{"formula": "calcium ferrite-type CaAl2O4", "sg": "Pnma", "xc": "DFT (r2SCAN)", "mass per unit volume [g/cc]": 3.99, "ΔE vs. competing phases [meV/atom]": 32, "atomisation energy per atom [eV per atom]": 6.24, "experiment": "CaAl2O4 (P21/c): density = 2.98 g/cm³"}
{"formula": "scandium magnesium silicide (ScMg3Si4)", "sg": "Pmm2", "xc": "DFT (r2SCAN)", "mass per unit volume [g/cc]": 2.61, "ΔE vs. competing phases [meV/atom]": 105, "atomisation energy per atom [eV per atom]": 3.71, "total density of states (TDOS) at E_F [per eV per atom]": 0.37}
{"formula": "graftonite ferrous phosphate", "xc": "r2SCAN+U", "mass per unit volume [g/cc]": 3.92, "ΔE vs. competing phases [meV/atom]": 15, "experiment": "Fe3(PO4)2 (sarcopside, P21/c): density = 3.94 g/cm³ (calculated from X-ray cell)"}
{"formula": "CuZnTa2O7", "sg": "Pc", "xc": "r2SCAN+U", "mass per unit volume [g/cc]": 8.08}
{"formula": "Y5Mg4In17Sn4N30", "sg": "P3", "xc": "DFT (r2SCAN)", "mass per unit volume [g/cc]": 6.15, "ΔE vs. competing phases [meV/atom]": 49, "atomisation energy per atom [eV per atom]": 4.22}
{"formula": "KBaGeNbO6", "sg": "F-43m", "xc": "DFT (r2SCAN)", "mass per unit volume [g/cc]": 5.95, "ΔE vs. competing phases [meV/atom]": 71, "atomisation energy per atom [eV per atom]": 5.59}
{"formula": "SrCa6Pd3O12", "sg": "C2", "xc": "DFT (r2SCAN)", "mass per unit volume [g/cc]": 4.93, "ΔE vs. competing phases [meV/atom]": 19, "atomisation energy per atom [eV per atom]": 5.04}
{"formula": "calcium mercury titanium oxide (CaHgTi2O6)", "sg": "P4_2/nmc", "xc": "DFT (r2SCAN)", "mass per unit volume [g/cc]": 6.38, "ΔE vs. competing phases [meV/atom]": 33, "atomisation energy per atom [eV per atom]": 5.67}
{"formula": "YAsS", "sg": "Pnma", "xc": "DFT (r2SCAN)", "mass per unit volume [g/cc]": 5.13, "atomisation energy per atom [eV per atom]": 5.01}
{"formula": "GdAlSiO", "sg": "R-3m", "xc": "DFT (r2SCAN)", "mass per unit volume [g/cc]": 5.27, "ΔE vs. competing phases [meV/atom]": 126, "atomisation energy per atom [eV per atom]": 5.49}
{"formula": "Cs7TlNi8Cr12O48", "sg": "R3", "xc": "r2SCAN+U", "mass per unit volume [g/cc]": 4.43, "ΔE vs. competing phases [meV/atom]": -10}
{"formula": "Li15Cu9Ti8Ge4O36", "sg": "P-1", "xc": "r2SCAN+U", "mass per unit volume [g/cc]": 4.52, "ΔE vs. competing phases [meV/atom]": 10}
{"formula": "promethium magnesium copper germanide (PmMg2Cu4Ge4)", "sg": "I4/mmm", "xc": "DFT (r2SCAN)", "mass per unit volume [g/cc]": 6.63, "ΔE vs. competing phases [meV/atom]": 7, "total density of states (TDOS) at E_F [per eV per atom]": 0.26}
{"formula": "iron palladium selenide (FePdSe)", "sg": "P4/nmm", "xc": "DFT (r2SCAN)", "mass per unit volume [g/cc]": 6.80, "ΔE vs. competing phases [meV/atom]": 98, "atomisation energy per atom [eV per atom]": 3.99, "total density of states (TDOS) at E_F [per eV per atom]": 0.49}
{"formula": "bismuth tin sulfide (Bi2SnS4)", "sg": "Pnma", "xc": "DFT (r2SCAN)", "mass per unit volume [g/cc]": 6.04, "ΔE vs. competing phases [meV/atom]": 21, "atomisation energy per atom [eV per atom]": 3.21}
{"formula": "GeNb2Te4", "sg": "P-1", "xc": "r2SCAN+rVV10", "mass per unit volume [g/cc]": 6.90, "ΔE vs. competing phases [meV/atom]": -27, "atomisation energy per atom [eV per atom]": 4.50}
{"formula": "intermetallic LiIn2Ga4", "sg": "Fmmm", "xc": "DFT (r2SCAN)", "mass per unit volume [g/cc]": 5.94, "ΔE vs. competing phases [meV/atom]": 89, "atomisation energy per atom [eV per atom]": 2.59, "total density of states (TDOS) at E_F [per eV per atom]": 0.28}
{"formula": "CaZnO2", "sg": "Cmc21", "xc": "DFT (r2SCAN)", "mass per unit volume [g/cc]": 4.67, "atomisation energy per atom [eV per atom]": 4.67}
{"formula": "intermetallic Fe2Co3Al", "sg": "P4/mmm", "xc": "DFT (r2SCAN)", "mass per unit volume [g/cc]": 7.63, "ΔE vs. competing phases [meV/atom]": 20, "atomisation energy per atom [eV per atom]": 4.84, "total density of states (TDOS) at E_F [per eV per atom]": 0.18}
{"formula": "Ag2Ge2Sb2Se5S", "sg": "Pc", "xc": "DFT (r2SCAN)", "mass per unit volume [g/cc]": 5.68, "ΔE vs. competing phases [meV/atom]": 43, "atomisation energy per atom [eV per atom]": 3.06}
{"formula": "zirconium tantalum carbide (Zr3TaC4)", "sg": "Cmmm", "xc": "DFT (r2SCAN)", "mass per unit volume [g/cc]": 8.35, "ΔE vs. competing phases [meV/atom]": 1, "atomisation energy per atom [eV per atom]": 7.89, "total density of states (TDOS) at E_F [per eV per atom]": 0.19}
{"formula": "zinc tungsten oxide (Zn2W3O8)", "sg": "P6_3mc", "xc": "DFT (r2SCAN)", "mass per unit volume [g/cc]": 9.34, "ΔE vs. competing phases [meV/atom]": -8, "atomisation energy per atom [eV per atom]": 5.80}
{"formula": "scandium sulfide (Sc2S)", "sg": "P-3m1", "xc": "DFT (r2SCAN)", "mass per unit volume [g/cc]": 3.26, "ΔE vs. competing phases [meV/atom]": 17, "atomisation energy per atom [eV per atom]": 5.06, "total density of states (TDOS) at E_F [per eV per atom]": 0.56}
{"formula": "BaHg2Te3", "sg": "P-62m", "xc": "r2SCAN+rVV10", "mass per unit volume [g/cc]": 5.66, "ΔE vs. competing phases [meV/atom]": 131, "atomisation energy per atom [eV per atom]": 2.53}